Simulation summary

[DFT-r2SCAN] monoclinic hafnium(IV) oxide, point defect P_O, on the O site with 4 Hf neighbours at a mean 2.20 Å, net spin 0 μB at charge +5 and 1 μB at charge +4, in a metastable form at charge +5 (remark: it has rearranged away from the named sites; one charge is never the lowest (negative U); an unsure charge correction; such energies were too low in their lab check): vertical emission energy if radiative (electron capture at charge +5) = 0.89 eV
[HISS] wurtzite aluminium nitride, point defect Si_N, net spin 3 μB at charge +2 and 2 μB at charge +1 (remark: the spin is unsure; such values missed their lab check): vertical emission energy if radiative (electron capture at charge +2) = 3.72 eV, vertical photoionization energy (electron release from charge +1) = 5.32 eV, vertical emission energy if radiative (hole capture at charge +1) = 1.30 eV, vertical photoionization energy (hole release from charge +2) = 2.90 eV
[HISS] α-quartz SiO2 [P3221], interstitial Au, net spin 1 μB at charge 0 and 0 μB at charge -1, in a metastable form at charge 0 (remark: one charge is never the lowest (negative U); such values missed their lab check): vertical emission energy if radiative (electron capture at charge 0) = 3.97 eV, vertical photoionization energy (electron release from charge -1) = 6.08 eV, vertical emission energy if radiative (hole capture at charge -1) = 2.90 eV, vertical photoionization energy (hole release from charge 0) = 5.00 eV
[HISS] monoclinic zirconium(IV) oxide [P2₁/c, no. 14], point defect W_Zr, net spin 1 μB at charge +1 and 2 μB at charge 0 (remark: the host also self-traps holes; such values missed their lab check): vertical emission energy if radiative (hole capture at charge 0) = 2.91 eV, vertical photoionization energy (hole release from charge +1) = 5.02 eV
[HISS] wurtzite gallium mononitride [P6₃mc, no. 186], point defect Ga_N, net spin 2 μB at charge +2 and 3 μB at charge +1 (remark: such values missed their lab check): vertical emission energy if radiative (electron capture at charge +2) = 1.67 eV, vertical photoionization energy (electron release from charge +1) = 3.31 eV, vertical emission energy if radiative (hole capture at charge +1) = 0.75 eV, vertical photoionization energy (hole release from charge +2) = 2.39 eV
[DFT-r2SCAN] diamond cubic elemental silicon, (Ag_Si + Hᵢ) complex, net spin 1 μB at charge +1 and 2 μB at charge 0 (remark: the spin is unsure; such energies were too low in their lab check): vertical emission energy if radiative (electron capture at charge +1) = 0.63 eV, vertical photoionization energy (electron release from charge 0) = 0.75 eV, vertical photoionization energy (hole release from charge +1) = 0.15 eV
[DD-r2SCAN] beta-trisilicon tetranitride [P6₃/m, no. 176], (P_Si + Hᵢ) complex, net spin 0 μB at charge +2 and 1 μB at charge +1, in a metastable form at charge +1 (remark: one charge is never the lowest (negative U); the pair isn't bound at some charges; such values missed their lab check): vertical emission energy if radiative (electron capture at charge +2) = 1.07 eV, vertical photoionization energy (electron release from charge +1) = 4.28 eV, vertical emission energy if radiative (hole capture at charge +1) = 2.67 eV, vertical photoionization energy (hole release from charge +2) = 5.88 eV
[DD-r2SCAN] monoclinic InGaZnO₄ (indium gallium zinc oxide) [P2/m, no. 10], point defect Li_Zn, with its cations ordered, net spin 1 μB at charge 0 and 0 μB at charge -1 (remark: such values missed their lab check): vertical emission energy if radiative (electron capture at charge 0) = 1.29 eV, vertical photoionization energy (hole release from charge 0) = 2.79 eV
[DD-r2SCAN] 4H-carborundum [P6₃mc, no. 186], point defect Siᵢ, net spin 0 μB at charge +4 and 1 μB at charge +3, in a metastable form at charge +3 (remark: one charge is never the lowest (negative U); an unsure charge correction; such values missed their lab check): vertical emission energy if radiative (electron capture at charge +4) = 1.28 eV, vertical photoionization energy (electron release from charge +3) = 1.98 eV, vertical emission energy if radiative (hole capture at charge +3) = 1.53 eV, vertical photoionization energy (hole release from charge +4) = 2.22 eV
[HISS] α-aluminum(III) oxide, point defect Rh_Al, net spin 0 μB at charge 0 and 1 μB at charge -1 (remark: such values missed their lab check): vertical emission energy if radiative (electron capture at charge 0) = 1.92 eV, vertical photoionization energy (electron release from charge -1) = 5.29 eV, vertical emission energy if radiative (hole capture at charge -1) = 4.16 eV, vertical photoionization energy (hole release from charge 0) = 7.53 eV